Computed values

r2SCAN meta-GGA predicts that a germanium–titanium defect pair (Ge_{Si}–Ti_{Si}) in beta-Si3N4 has an E_b for Ge_{Si}^× + Ti_{Si}^× ⇌ (Ge_{Si}–Ti_{Si})^× (positive if bound) of -0.03 eV and an E_b for Ge_{Si}^× + Ti_{Si}′ ⇌ (Ge_{Si}–Ti_{Si})′ (positive if bound) of -0.03 eV.

PBE0 gives Hf on In's site next to interstitial F in InGaZnO4 (space group P2/m) (an ordered alloy) (remark: the host may rearrange around Hf_In–F_i(+1); Hf_In–F_i can rearrange into a lower defect; F_i can rearrange into a lower defect) an E_b for Hf_{In}^• + F_{i}^× ⇌ (Hf_{In}–F_{i})^• (positive if bound) of 0.19 eV.

HSE06 hybrid DFT predicts that the (111) surface of FeNaK2O3 (space group Cmme) (outermost layer K, subsurface O, from the bulk band edges) has an IP of 3.7 eV.

r2SCAN+rVV10 gives BiLaOSe2 (space group P4/nmm) a calculated band gap of the monolayer of 0.96 eV and a calculated SOC-included band gap E_g of the monolayer of 0.29 eV.